First-principles data

1. Hf$_{3}$NbAl$_{2}$ in P-3m1, (11-20) face, 9.5 Å slab: DFT (PBEsol) mean density of states in a window of roughly ±0.2 eV centred on E$_{F}$ 0.838 states/eV per atom